r2SCAN meta-GGA gives Ca₃Pd₄Al₄ (space group I4̄3m) a field gradient Vzz (Ca) of -2.92 ×10²¹ V/m², a field gradient's asymmetry (Ca) of 0.00, a quadrupole coupling size (Ca) of 2.88 MHz, a highest NQR line (Ca) of 0.618 MHz, a field gradient Vzz (Pd) of -6.09 ×10²¹ V/m² and a field gradient's asymmetry (Pd) of 0.00.

r2SCAN meta-GGA gives Ca₂MnPd₇P₃ (space group I4̄m2) a volume of 17 Å³/atom.

r2SCAN+rVV10 gives BaMgS2 (space group Pnma) a field gradient Vzz (Ba) of 2.44 ×10²¹ V/m², a field gradient's asymmetry (Ba) of 0.02, a quadrupole coupling size (Ba) of 13.9 MHz, a highest NQR line (Ba) of 6.95 MHz, a field gradient Vzz (Mg) of 0.94 ×10²¹ V/m² and a field gradient's asymmetry (Mg) of 0.06.

r2SCAN meta-GGA predicts that Ta₄Mo₃Ir (space group Pmmm) has a shear modulus of 103 GPa, a Young's modulus of 272 GPa, a Poisson ratio of 0.32, a density of 15.2 g/cm³, a hydrostatic bulk modulus of 255 GPa and a universal anisotropy index of 0.21.

r2SCAN+rVV10 predicts that BaCaMgAs₂ (space group Cmc2₁) has a quadrupole coupling size (Ca) of 1.68 MHz, a highest NQR line (Ca) of 0.357 MHz, a field gradient Vzz (Mg) of 0.91 ×10²¹ V/m², a field gradient's asymmetry (Mg) of 0.89, a quadrupole coupling size (Mg) of 4.40 MHz and a highest NQR line (Mg) of 1.18 MHz.

r2SCAN meta-GGA predicts that MoNi6Au (space group P4/mmm) has a resistivity times mean free path along worst axis of 50.9 ×10⁻¹⁶ Ω m².

r2SCAN shifted to the HSE06 gap with spin–orbit coupling predicts that RaMg2Bi2 (space group P-3m1) has a refractive index at long wavelengths of 3.54, an electronic permittivity of 12.5, a refractive index at 589 nm of 3.92, a birefringence at long wavelengths of 0.055, a birefringence at 589 nm of 0.551 and an onset of direct absorption at 1 per μm of 0.55 eV.

r2SCAN meta-GGA gives Hf₂FeRu (space group P4/mmm) a resistivity times mean free path along worst axis of 29.5 ×10⁻¹⁶ Ω m².

r2SCAN meta-GGA gives Hf2Ni2Ga (space group Cmmm) a permittivity at 633 nm (ε1) of 0.62 and a permittivity at 633 nm (ε2) of 15.

r2SCAN meta-GGA predicts that CaYRh₂As₂ (space group P3̄m1) has an interband ε2 (3 eV) of 7.5 and an interband ε2 (5 eV) of 5.8.

r2SCAN meta-GGA predicts that HfNi₂As (space group P6₃/mmc) has a permittivity at 633 nm (ε1) of 9.9 and a permittivity at 633 nm (ε2) of 17.

r2SCAN+rVV10 gives Cs₂HgIn₂Cl₆ (space group P1̄) an energy above hull of 119 meV/atom, a cohesive energy of 2.94 eV/atom, a density of 3.61 g/cm³ and a formation energy with spin-orbit coupling of -1.523 eV/atom.

r2SCAN meta-GGA predicts that La₂ZrPt₃Ge₄ (space group P4̄m2) has a states at Fermi level with spin-orbit coupling of 0.41 per eV per atom.

r2SCAN meta-GGA gives Hf₃NiRh₂Ga₂Al (space group Amm2) a permittivity at 633 nm (ε1) of 8.0 and a permittivity at 633 nm (ε2) of 22.

r2SCAN meta-GGA gives Hf₂V₂C₃ (space group C2/m) an interband ε2 (3 eV) of 12 and an interband ε2 (5 eV) of 11.

r2SCAN+rVV10 predicts that Tl₂AgNp₃S₈ (space group Cm) has a mean electron mass of 1.80 m_e.